{"compound": "MgCuAl2", "space_group": "Cmcm", "method": "GGA-PBE", "DOS near E_F (about ±0.2 eV) [states/eV per atom]": 0.273}